[r²SCAN+rVV10] an α-In2Se3-type monolayer of Ga2SeTe2 (Te-Ga-Se-Ga-Te from the bottom), relaxed from a polar start, fourfold metal below and sixfold above (remark: not checked against measurements; the polar form has no barrier to reversal; another form is lower than the polar one): Ga-Se distance (Ga with 4 neighbors) = 2.33 Å, Ga-Te distance (Ga with 4 neighbors) = 2.65 Å, Ga-Te distance (Ga with 6 neighbors) = 2.71 Å, Ga-Se distance (Ga with 6 neighbors) = 2.80 Å